Calculated properties

cubic K2SiF6 (Fm-3m) (+1.5% uniaxial strain along [111]) was studied in r²SCAN, where its lowest zone-centre optic mode frequency (negative when imaginary) equals 61.07 cm^-1, its ⟨ε∞⟩ equals 1.857, its long-wavelength refractive index n∞ averaged over polarisation directions equals 1.363 and its ne − no equals 0.000. Experimentally, unstrained K2SiF6 (hieratite, cubic, Fm-3m) has a refractive index of 1.339 (at 589 nm).

cubic SrSnO3 (Pm-3m) was studied in GGA-PBEsol, where its E_f equals -2.29 eV/atom.

Within GGA-PBEsol, Sr (Im-3m) (+0.8% biaxial strain in the (001) plane) is found to have a mass density of 2.834 g cm⁻³, a ⟨dNN⟩ of 4.056 angstrom, a shortest Sr–neighbor distance in the first coordination shell of 4.056 angstrom, a longest center-to-vertex distance in the Sr coordination polyhedron of 4.056 angstrom and a lattice strain Δd/d0 of the (001) planes of -1.227 %. In the lab, unstrained Sr (γ, bcc, Im-3m) shows a density of 2.52 g/cm³ (high-temperature phase, actual measurement temperature unclear).

Within GGA-PBE, 2H-InAs is found to have an isotropic aggregate VS of 2.131 km/s and a Debye temperature from elastic wave velocities of 228.6 K. When InAs (F-43m) is measured, the transverse speed of sound is 2.35 km/s. When InAs (sphalerite, F-43m) is measured, the Debye temperature is 249 K (0 K).

HfSnO4 (Cmmm) was studied in HSE, where its calculated lowest direct band-gap energy E_dir equals 4.049 eV.

CoNi2B3 (C2/m) (at 1.5 GPa) was studied in DFT-LDA, where its density of states within about 0.4 eV of the Fermi energy equals 0.359 states/eV per atom.

Hf3ZrO8 (P-4m2) was studied in GGA-PBE, where its calculated lowest direct band-gap energy E_dir equals 4.388 eV.

Within GGA-PBE, rhombohedral Sb (-1% biaxial strain in the (10-10) plane) is found to have an E_strain of 1.125 meV atom⁻¹ and a ⟨σ∥⟩ (tension positive) of -0.567 GPa.

Within DFT-LDA, TiMo (C2/m) (+0.75% uniaxial strain along [001]) is found to have a cell volume per atom of 15.2 Å3/atom.

Within GGA-PBEsol, Li2Mn3GaO8 (R-3m) (at 8 GPa) is found to have a density of states within about 0.4 eV of the Fermi energy of 0.218 states/eV per atom, an electron spin polarization in an energy window around EF of -98.86 % and a maximum local spin moment of 2.484 μB.

Within Stillinger-Weber (force field), Cd4Zn2Se3Te3 (Cm) (-2.4% uniaxial strain along [010]) is found to have an E_strain of 3.148 meV atom⁻¹ and an applied uniaxial stress (σ > 0 for tension) of -1.446 GPa.

Within GGA-PBEsol, HfSnSe4 (Cm) is found to have a calculated energy band gap of 0.00 eV.

Within CHGNet 0.3.0+D3(BJ) (machine-learned potential), CuWO4 (P-1) (+3% biaxial strain in the (010) plane, other dimensions held) is found to have an E_strain of 12.24 meV atom⁻¹ and a ⟨σ∥⟩ (tension positive) of 5.353 GPa.

cubic ScPb2TaO6 (Fm-3m) was studied in vdW-DF-C09, where its cell volume per atom equals 13.4 Å3/atom.

Cu2ScAlO4 (P-3m1) was studied in SevenNet-l3i5 (machine-learned potential), where its polycrystalline shear modulus in the Voigt-Reuss-Hill approximation equals 50.65 GPa, its polycrystalline Young's modulus (Hill) equals 136.4 GPa, its C11 equals 199.5 GPa, its C12 equals 83.97 GPa, its C13 equals 98.12 GPa and its C33 equals 465.8 GPa.

InGaS2 (R3m) was studied in PET-OMAD-S+D3(BJ) (machine-learned potential), where its cell volume per atom equals 22.2 Å3/atom.